Simulation summary

| Crystal | Case | Theory | Remark | log10 of net reaction events per site per second at 150 °C, disregarding competing reactions | log10 of net reaction events per site per second at 250 °C, disregarding competing reactions | log10 of net reaction events per site per second at 350 °C, disregarding competing reactions | log10 of net reaction events per site per second at 450 °C, disregarding competing reactions |
|---|---|---|---|---|---|---|---|
| a-HfO₂ with an OH site density of 6.7 sites/nm² | reaction C8H18O3P* + H2O → OctPO3H2 + OH* at a full inhibitor layer of octylphosphonic acid (bound by OctPO3H2 + OH* → PC8H17O3* + H* + H2O; 5.0 per nm²), surface cell area 1.19 nm², p = 10 Pa | transition-state theory on ωB97M-V//r²SCAN+rVV10 | r2SCAN+rVV10 missed its lab check on layers' densities and losses; a higher saddle may lie on the way; an unconfirmed saddle; one patch of a glass that a learned potential made; other bonds change too; the loss may only thin the layer; the top comes before the co-reactant splits; with estimated vibrations | -11.5 | -7.4 | -4.8 | -3.3 |